DFT results

Calculations on ZnCaSrP2(010) (space group No. 36) (slab thickness = 8.0 Å) with DFT (LDA) yield a computed energy band gap of 0.58 eV.
Calculations on AuLiH2(10-10) (space group No. 166) (slab thickness = 9.1 Å) with DFT (PBEsol) yield a computed energy band gap of 0.00 eV.
With HISS, we obtain for a film, in (001) orientation, of RhNb (approximately 11 Å thick, with V on the outermost Nb sites) a computed energy band gap of 0.00 eV.
Calculations on Ti5In4Al (space group P4/mmm) with DFT (PBEsol) yield a computed energy band gap of 0.00 eV.
Calculations on Sc2IrAl (space group P4/mmm) with r2SCAN+rVV10 yield a computed energy band gap of 0.00 eV.
Calculations on Al4Te5S (space group Cm) with PBE0 yield a computed energy band gap of 2.87 eV.
With r2SCAN+SOC, we obtain for W4Nb (space group No. 12) a computed energy band gap of 0.00 eV.
With DFT (r2SCAN), we obtain for In4CuPt2(11-20) (space group No. 166) (slab thickness = 8.6 Å) a computed energy band gap of 0.00 eV.
Calculations on InAgSr(10-10) (space group No. 189) (slab thickness = 20.2 Å) with HISS yield a computed energy band gap of 0.00 eV.
With HSE06+D3(BJ), we obtain for a 2D sheet of ThOHCl (space group No. 166) (number of layers: 3) a computed energy band gap of 5.33 eV.
With HSE12s, we obtain for GaNi5Ir2(110) (space group No. 69) (slab thickness = 8.3 Å) a computed energy band gap of 0.00 eV.
Calculations on Zn2CdSeTe2(100) (space group No. 119) (slab thickness = 4.3 Å) with TASK yield a computed energy band gap of 2.95 eV.